compound	system	method	remark	core-level Ga 2p3/2 binding-energy shift (relative to Ga bonded to 3 N in gaseous Ga(NMe2)3) [eV]
OH-terminated amorphous InGaZnO$_{4}$ (6.9 OH nm⁻²)	Ga atom (bonded to 3 N, and to O of the surface) of intact adsorbed Ga(NMe2)3, surface coverage 0.86 nm⁻²	PBEsol ΔSCF on r2SCAN+rVV10 geometries	not checked against measurements; one small patch, and a learned potential made the glass; the surface is metastable, as it has a lower form; a bond of the surface opens	-0.65